Calculated properties

Task: estimate the PBEsol result for Ba2PbAs2O8 (space group P1, no. 1).
Answer: E_f -2.04 eV atom⁻¹